Computed values

With r2SCAN+rVV10, we obtain for Sn3MgO4 (P4mm) a theoretical VBM–CBM gap of 1.30 eV.